DFT results

CCSD(T) on pairs of molecules (with Hartree-Fock, MP2 and D4 for the rest) gives As4 S3 (P2_13) a lattice energy from coupled cluster with singles, doubles and perturbative triples of 101.9 kJ mol⁻¹.